DFT results

| compound | symmetry | system | functional | remark | result |
|---|---|---|---|---|---|
| chalcopyrite GaAlAs2 | - | arsenic-on-aluminum antisite defect | hybrid DFT (HSE06) | - | (2+/+) defect level above the top of the valence band 0.61 eV; (2+/+) defect level below the bottom of the conduction band 1.47 eV; (+/0) defect level above the top of the valence band 1.03 eV; (+/0) defect level below the bottom of the conduction band 1.05 eV |
| DyBi2O4I | P4/mmm | bismuth-on-dysprosium antisite defect | r²SCAN with HSE06 band edges | further charges may be stable | N_unpaired (excluding 4f, q = +2) 0.00; N_unpaired (excluding 4f, q = +1) 1; N_unpaired (excluding 4f, q = 0) 0.00 |
| Sc3GaN | Pm-3m | dilute C solute on N's site | DFT (r2SCAN) | - | enthalpy of dissolution per solute atom at saturation 0.01 eV; misfit volume ΔV 5.4 Å³ per solute atom |
| LaCoIn5(100) slab | P4/mmm | terminated by half a layer of In, with LaCoIn2 beneath | DFT (r2SCAN) | - | direction-averaged surface stress (tensile positive) 0.8 N/m |
| YCoO3 | Pnma | interstitial H | hybrid DFT (HSE06) | - | (+/0) defect level above the top of the valence band 2.41 eV; (+/0) defect level below the bottom of the conduction band 0.76 eV |
| hcp Ru | - | nitrogen diffusing interstitially | DFT (r2SCAN) | - | migration barrier E_m in the [0 0 1] direction 0.99 eV; 3D migration energy E_m (upper bound) 1.08 eV |
| AlN | F-43m | nitrogen monovacancy | r²SCAN with HSE06 band edges | - | (3+/2+) defect level above the top of the valence band 0.66 eV; (3+/2+) defect level below the bottom of the conduction band 3.90 eV; (2+/+) defect level above the top of the valence band 1.13 eV; (2+/+) defect level below the bottom of the conduction band 3.42 eV; (+/0) defect level above the top of the valence band 4.17 eV; (+/0) defect level below the bottom of the conduction band 0.39 eV |
| CuAu-I ordered InGaAs2 | P-4m2 | pair made of carbon incorporated on the arsenic sublattice and beryllium incorporated on the gallium sublattice, atomically ordered alloy | DFT (r2SCAN) | - | lowest obtained energy ΔE_min at 4.84 Å defect spacing and charge -2, measured from the closest-pair configuration -0.21 eV; lowest obtained energy ΔE_min at 5.01 Å defect spacing and charge -2, measured from the closest-pair configuration -0.20 eV |